Computed values

| compound | system | method | remark | q_W (IAO, ground state) [e] |
|---|---|---|---|---|
| a-HfO$_2$-coated WS$_2$ monolayer | W atom (bonded to 5 S at 2.37 to 2.40 Å; 2.4 Å from the defect's centre; 3.0 Å into the monolayer WS2 from the other interface) at an S vacancy (charge 0; 1.5 Å into the monolayer WS2 from the interface) in a stack | HSE06 on HSE06+D3(BJ) geometries | one small model of the interface | 0.38 |